First-principles data

[detailed balance with unit sticking on RPBE//rev-vdW-DF2] Mo(321) with adsorbed CH3CCH (remark: the same calculation in rev-vdW-DF2 missed its lab check on binding energies): log10 of the desorption rate constant in s⁻¹ (200 °C) = -12.2, log10 of the desorption rate constant in s⁻¹ (300 °C) = -7.1, log10 of the desorption rate constant in s⁻¹ (400 °C) = -3.5
[RPBE ΔSCF on r2SCAN+rVV10 geometries] clean (111) surface of rhodium, Si atom (bonded to 2 N and 2 C) of intact adsorbed SiMe2(NMe2)2, coverage 1.01 × 10¹⁴ cm⁻² (remark: its lab check passed, but had no case like this; the hole is probably overscreened in this small cell): core-level Si 2p3/2 binding energy (from the Fermi level, calibrated to one measured line) = 101.80 eV
[r2SCAN+rVV10] TiO2:Y (rutile, 2 Y_Ti + 1 V_O in 8 f.u.), lowest-energy configuration found, (101) film coherently strained to SnO2, space group P1 (remark: not checked against measurements): mean bond length of Ti = 1.907 Å, shortest bond of Ti = 1.760 Å, effective coordination number of Ti = 4.9, largest displacement of Ti from its ideal site = 0.46 Å, mean bond length of Y = 2.242 Å, shortest bond of Y = 2.202 Å
[r2SCAN-D4//PBE0-D3(BJ)] the gas-phase reaction TaCl4(NMe2) → TaHCl4 + MeN=CH2 (remark: not checked against measurements; the saddle lies below the separated products): activation enthalpy at 298 K (one step) = 180.1 kJ/mol